Simulation summary

When Mo((CH3)3CN)2Cl2* -> Mo((CH3)3CN)2Cl* + Cl* on Mo(110) with 14.3×10¹⁴ Al cm⁻² preadsorbed (1.75 nm² cell) is calculated with r2SCAN+rVV10//rev-vdW-DF2 (remark: the same calculation in rev-vdW-DF2 missed its lab check on clean surfaces' barriers; an adsorbed state may be short-lived; it may split as it lands), the energy barrier for the surface reaction from the adsorbed initial state is 0.05 eV. When the reaction Rh(acac)(cod)* → Rh(CH3C(O)CHC(CH2)O)(cod)* + H* on Rh(111) precovered with 4.5 C2H5 per nm² (1.57 nm² cell, acac: acetylacetonate, cod: 1,5-cyclooctadiene) is calculated with RPBE//rev-vdW-DF2 (remark: the reactant is unbound in this method, so this means little), the energy barrier for the surface reaction from the adsorbed initial state is 1.78 eV.